First-principles data

HSE06 gives a (001)-oriented CaO2 surface (Immm) (9.1 Å thick film) an E_vac − E_CBM of 0.79 eV. HISS predicts that ZrSn4S10 (C2/m) (remark: doubtful) has an average electron effective mass of 1.28 m₀. r2SCAN gives a (10-10)-oriented BaCu2In surface (P6_3/mmc) (7.8 Å thick film) an E_surf of 0.90 J/m2. MACE-MPA-0 (machine-learned potential) predicts that Ta2Mn (I4/mmm) has a V/N of 15.6 A^3/atom. HSE06 gives the (100) surface of SrGeV2O8 (C2/m) (12.6 Å film) a calculated band gap of 2.45 eV. r2SCAN predicts that the (11-20) surface of SrGeF (R-3m) (6.1 Å film) has an E_surf of 0.71 J/m2. r2SCAN+SOC gives V2Ru3Ir3 (Pm) a density of states within about 0.4 eV of the Fermi energy of 0.932 states/eV per atom. r2SCAN predicts that InCu3Au4Sn4 (C2/m) has a lattice parameter along the a axis of 13.68 Å, a cell parameter along the b axis of 4.243 Å, a lattice parameter c of 8.458 Å, a crystallographic density Dx of 11.15 g/cc, an average nearest-neighbour interatomic distance of 2.705 Å and a β (conventional cell) of 107.9 deg. r2SCAN+rVV10 predicts that Sc6FeRu8Sn3 (Cm) (small pair separation) (remark: doubtful: it includes the strain energy of another functional's geometry) has an energy change ΔE on forming the pair from isolated defects of 0.136 eV. LDA gives the point defect Va_Se[0] (next to 1 Hf and 2 Zr) in a sheet of Hf2ZrS4Se2 (27 atoms/cell) (remark: doubtful: the moment doesn't fit the electron count, so bands are partly filled on this k-mesh) a total spin magnetic moment of the cell of 1.154 μB and a highest spin moment of any atom of 0.208 μB. optB88-vdW gives a (110)-oriented SrAuAg surface (Pnma) (4.0 Å thick film) (remark: doubtful: it includes the strain energy of another functional's geometry) an E_surf of 1.05 J/m2. LDA gives SrCa3Ge2S8 (C2) (remark: doubtful: it includes the strain energy of another functional's geometry) an energy of mixing ΔE_mix (reference states: Ca2GeS4 and Sr2GeS4, both in space group Fddd) of 1.522 meV/atom. r2SCAN+rVV10 predicts that a (110)-oriented TiPtGe2 surface (Pmc2_1) (8.9 Å thick film) (remark: doubtful: the cells may differ in a second way, such as a distortion that only some of them made, so their differences needn't come from the stated change) has a work function φ of 4.53 eV. HSE06+D3(BJ) gives AuBi2F12 (P-1) a density of states within about 0.4 eV of the Fermi energy of 0.157 states/eV per atom. r2SCAN predicts that Ta2W3C5 (Cm) has a lattice parameter along the a axis of 5.132 Å, a cell parameter along the b axis of 14.81 Å and a lattice parameter c of 2.848 Å. PBEsol predicts that the point defect Re_Zn (site 2 of 4) in 8H-ZnS (site fraction 1/24) has a ΔE_sub of 4.80 eV. HSE06 predicts that the (110) surface of Cu2O3 (Fdd2) (11.2 Å film) has a calculated min. direct gap of 0.919 eV. HSE06 predicts that Ba2OFAt (C2/m) has a calculated widest DOS gap near the Fermi level EF of 4.085 eV and a calculated HOMO-LUMO gap of 4.085 eV. MACE-MPA-0 (machine-learned potential) predicts that the point defect Zr_Al[0] in Zr2TiAl3 (P6_3/mmc) (36-atom supercell, referenced to the pure elements) has a formation energy E_f of 1.38 eV. PET-OMat-S+D3(BJ) (machine-learned potential) predicts that a (010)-oriented RbTlCdSe2 surface (C2/m) (4.4 Å thick film) has an E_surf of 0.34 J/m2. PBEsol gives Zr2TiSnO8 (Pmma) a formation enthalpy of -2.91 eV atom⁻¹. r2SCAN gives the point defect Va_B[0] (site 1 of 2) in In2B2PAs3 (Cm) (32-atom supercell, referenced to the pure elements) a formation energy E_f of -1.13 eV. mBEEF gives a sheet of ZrSeTe (P6_3mc) (2-layer) (remark: doubtful: the gap is so narrow that the bands may be crossed or inverted) a calculated min. direct gap of 0.690 eV. LDA predicts that a (100)-oriented YNi2Al2 surface (I4/mmm) (8.1 Å thick film) has a density of states within about 0.2 eV of the Fermi energy of 0.723 states/eV per atom. HSE06 gives the (100) surface of Au4Ag3In2 (C2/m) (8.8 Å film) (remark: doubtful: it includes the strain energy of another functional's geometry) an E_surf of 0.85 J/m2. BLYP predicts that Sn substituting for Al in CoAlF6 (R-3) (1 in 4) has a density of states within about 0.4 eV of the Fermi energy of 0.455 states/eV per atom, a spin polarization near EF of -99.67 %, a total spin magnetic moment of the cell of 15 μB and a highest spin moment of any atom of 3.095 μB. r2SCAN predicts that Pd2Te3 (R-3m) has a lattice parameter along the a axis of 4.061 Å, a lattice parameter c of 50.74 Å, a crystallographic density Dx of 8.188 g/cc, an average nearest-neighbour interatomic distance of 2.680 Å and a minimum atomic pair distance r_min of 2.635 Å. PBEsol predicts that the point defect Va_P[0] (next to 3 Hf and 6 Os) in HfOsP (P31m) (27-atom supercell, referenced to the pure elements) has a formation energy E_f of 1.44 eV. LDA predicts that a (0001)-oriented Ag3Te surface (P6_3/mmc) (9.5 Å thick film) (remark: doubtful: it includes the strain energy of another functional's geometry) has an E_surf of 0.83 J/m2. BEEF-vdW gives Sn substituting for As in Co4AsSb3 (Pmm2) (1 in 4) a density of states within about 0.4 eV of the Fermi energy of 0.719 states/eV per atom. SevenNet-l3i5 (machine-learned potential) gives NbCo6Al5 (Cmmm) an isotropic shear modulus μ (Hill approximation) of 69.22 GPa, a Hill Young's modulus EH of 183.5 GPa, a ν (Hill average) of 0.325, a longitudinal sound velocity vl (polycrystalline) of 6.375 km s⁻¹, a transverse acoustic velocity vT in polycrystalline form of 3.244 km s⁻¹ and a ΘD (elastic) of 469.7 K. r2SCAN predicts that Ba2Ir3RhGa10 (Cm) (remark: doubtful: the cell and its end members may not have kept one structure) has an energy of mixing ΔE_mix (reference states: BaIr2Ga5 and BaRh2Ga5, both in space group Immm) of -0.178 meV/atom.